First-principles data

PET-MAD-S 1.6 (machine-learned potential) predicts that BeZn3Te4 (P-43m) has a heat of formation of -0.56 eV/atom.

PET-OMAD-S (machine-learned potential) predicts that monoclinic Ti$_8$Si$_2$C$_3$N (Cm) has a heat of formation of -1.04 eV/atom.